- cubic CsKSnCl₆ (F4̄3m): LDA (remark: doubtful: it includes the strain energy of another functional's geometry) E_f -1.66 eV per atom